{"formula": "2×1 reconstruction of Si(100) saturated with one H per dimer atom, compared against amorphous SiO2 carrying 4.1 OH per nm²", "case": "initial uptake of dichlorobis(cyclopentadienyl)hafnium with no inhibitor, under 10 Pa of precursor", "xc": "transition-state theory on r2SCAN+rVV10 (no better than guessing on published processes)", "remark": "this method missed its lab check on sticking probabilities; first steps on ideal surfaces, not a film's selectivity; one patch of a glass that a learned potential made; the limits are for a further step that takes 1 s or no time; the reference surface relaxed to a lower form; the slab has a lower form; this approach missed its lab check on selectivity; uptake on SiO2 may be too low", "lower bound on log10 of the uptake rate on hydrogen-terminated silicon relative to SiO2 at 150 °C": -25.5, "lower bound on log10 of the uptake rate on hydrogen-terminated silicon relative to SiO2 at 250 °C": -18.7, "lower bound on log10 of the uptake rate on hydrogen-terminated silicon relative to SiO2 at 350 °C": -15.4, "upper limit of log10 selectivity (ratio of uptake rates) for H-terminated Si over SiO2 at 150 °C": -13.8, "upper limit of log10 selectivity (ratio of uptake rates) for H-terminated Si over SiO2 at 250 °C": -10.9, "upper limit of log10 selectivity (ratio of uptake rates) for H-terminated Si over SiO2 at 350 °C": -8.9}